Simulation summary

According to a search for hops corrected in HSE06 (with a learned potential, which alone relaxed some or all structures), Ca2ZrO4 (space group Pbam, no. 55) (ion: Li, by: interstitial, directions: 1) has a migration barrier for interstitial Li along the easiest path, by HSE06 of 1.137 eV. According to HSE06 (on a learned potential's structures, which DFT didn't relax again where its forces were small, with any size correction from that potential's own relaxations, and in HSE06's lattice), zircon-type bismuth orthovanadate (ion: Li, by: interstitial, directions: 1) has a migration barrier for interstitial Li along the easiest path, by HSE06 of 0.04 eV. According to HSE06 (on a learned potential's structures, which DFT didn't relax again where its forces were small, with any size correction from that potential's own relaxations, and in HSE06's lattice), La2Pd2O5 (space group P42/m, no. 84) (ion: Li, by: interstitial, directions: 1) has a migration barrier for interstitial Li along the easiest path, by HSE06 of 2.439 eV. At the a search for hops corrected in HSE06 (with a learned potential, which alone relaxed some or all structures) level, MgHfN2 (space group I41/amd) (ion: Li, by: interstitial, directions: 1) shows a migration barrier for interstitial Li along the easiest path, by HSE06 of 0.83 eV.